Formula; Theory; Remark; Result
ScSi(111)/ScAl₃N₄(010) [wurtzite (11-20)] interface; r2SCAN+rVV10; this method failed a lab check: work of separation; work of separation 1.77 J/m²
c-BN(110)/ZnTe(110) interface; r2SCAN+rVV10; -; "work of separation 0.26 J/m²; shortest distance across 3.25 Å; interface dipole 0.26 eV"
Rh(100)/Ag₂O₃(010) interface; r2SCAN+rVV10; this method failed a lab check: work of separation; work of separation 4.81 J/m²
YPt₃(100)/Cr(100) interface; r2SCAN+rVV10; -; "work of separation 5.08 J/m²; shortest distance across 2.66 Å; contact potential 1.50 eV"